{"formula": "lacunar spinel V₄AlS₈", "sg": "F4̄3m", "xc": "r2SCAN", "N(E) within ~0.4 eV of EF [states/eV per atom]": 0.652}
{"formula": "TaW₂MoSi₈", "sg": "C2/m", "xc": "r²SCAN+SOC", "N(E) within ~0.4 eV of EF [states/eV per atom]": 0.196}